β-Si3N4 (space group P63/m), (O_N–Mg_Si) defect complex, charge 0, spin 1/2, on the N site with 3 Si at a mean 1.74 Å, about C1 symmetry, nucleus: N with 2 Si at 1.74 Å and 1 Mg at 2.00 Å, with the most spin; HSE06; isotropic ¹⁴N hyperfine coupling a 23.6 MHz; axial ¹⁴N hyperfine coupling b (A∥ = a + 2b) 35.8 MHz; quadrupole coupling eQVzz/h of ¹⁴N 4.87 MHz; field-gradient asymmetry η 0.69; net spin on the atom (in its Voronoi cell) 0.737 electrons; net s spin on the atom (in its PAW sphere) 0.018 electrons